Crystal & Symmetry & System & Theory & d_min(F-Si) [Å] \\
\hline
CoSi2 & Fm-3m & interstitial F, another low site, F next to 2 Si, host Co displaced off the lattice sites, 1.07 Å from the nearest ideal Co site & r²SCAN & 1.80 \\